Simulation summary

fluorinated monoclinic ZrO2(-111), with 18.0 F per nm², reaction Zr* + 4 F* + Ga(NMe2)3(g) → Zr vacancy + ZrF3(NMe2)(g) + GaF(NMe2)2(g) at a top Zr atom (originally bonded to already come out onto the surface, 6.4 Å from its site, and has 6 F), in a rebuilt form of the surface, 1.33 nm² cell | RPBE//r2SCAN+rVV10 (remark: r2SCAN+rVV10 missed its lab check on which materials etch; the surface has many rebuilt forms, and lower ones may exist; the surface is metastable, as it has a lower form) | energy change of the overall reaction per etched atom 1.19 eV
the aqueous equilibrium [Cu(H2O)4]⁺ + CH3O3S⁻ ⇌ [Cu(CH3O3S)(H2O)3] + H2O, ligand, in any protonation state: methanesulfonate | PBE0-D3(BJ)/SMD//B3LYP-D4 with 12 explicit outer waters (remark: the same calculation in ωB97M-V/SMD missed its lab check; the method's mean absolute error on like measurements is 2.2 log units) | log10 of the complex formation constant at 25 °C 0.4
gas-phase dissociative electron attachment e⁻ + Si(allyl)F3 → Si(allyl)F2⁻ (rearranged) + F | ωB97M-V//ωB97X-D3(BJ) (remark: not checked against measurements) | thermodynamic energy threshold E_thr at 0 K 5.07 eV
clean Si(001)-(2×1), reaction PH3(g) → PH2* + H* (dissociative adsorption; PH2 goes to the Si atom and H to the C atom) at the two atoms of one dimer (bare Si and bare C), periodic surface cell, 2.36 nm² | rev-vdW-DF2//r2SCAN+rVV10 (remark: r2SCAN+rVV10 missed its lab check on barriers) | apparent barrier referenced to separated reactants -0.17 eV | reverse barrier 2.10 eV
Ti5Si3 (P63/mcm, #193), vacancy on the Ti sublattice | r2SCAN + transition-state theory with r2SCAN vibrations (remark: this method missed its lab check on diffusion in compounds; uses lower magnetic states in which it wasn't relaxed) | log10 D_defect (cm²/s) at 300 °C, in-plane (⊥ c) -28.5
(-101) twin grain boundary of β-Ga2O3 | r²SCAN | distance from the center of the largest interstitial hole to the nearest nucleus 2.20 angstrom
K interstitial in a-Y2O3, net charge +1, mean of the cells | HSE06 on r2SCAN geometries (remark: not checked against measurements; a learned potential made the glass) | effective migration barrier over 10 Å, measured from the lowest site 3.27 eV
surface dissociation step Ti(NH)Cl4* + * → Ti(NH)Cl3* + Cl* on N/Ti-terminated TiN(100) | rev-vdW-DF2 (remark: this method puts whole depositions too far uphill) | surface reaction energy ΔE, each adsorbate in its own cell -0.73 eV
rocksalt (RS) Al0.75Sc0.25N supercell with 12.5 substitutional Ca atoms per 100 cation sites and 4.17 compensating vacancies per 100 N sites, stress-free, Al30Sc12Ca6N46 SQS supercell, one configuration | r2SCAN+rVV10 | CN_eff(N) 5.3 | mean interatomic distance from N to its bonded neighbors 2.090 angstrom
gaseous AlI, name: aluminium monoiodide | PBE0-D3(BJ)//ωB97X-D3(BJ) (remark: not checked against measurements) | vertical electron affinity 0.43 eV | EA (adiabatic) 0.59 eV | anion VDE 0.63 eV
wurtzite ZnO (P63mc), F on O's site next to a vacancy of Zn, in its lowest form at each charge | HSE06 (remark: not checked against measurements) | E(0/-1) - E_VBM 0.79 eV | rate of change with pressure of ET − EV for the (0/-1) level -11 meV/GPa | pressure coefficient of EC − ε(0/-1) 27 meV/GPa
AlN (wurtzite, overall cation-site occupancy: Mg 25%, Zr 25%, adjacent basal planes filled with dopants in turn), no applied stress or strain, modeled with an Al24Mg12Zr12N48 cell | PBEsol | open-circuit LA velocity along c, vL^D 7.89 km/s